1. Ti2Se (P63/mmc), -2.4% biaxial strain in the (0001) plane: r2SCAN density of states N(E) averaged over approximately E_F ± 0.2 eV 0.548 states/eV per atom, strain energy 13.42 meV per atom, direction-averaged in-plane stress σ_ip (positive for tension) -5.363 GPa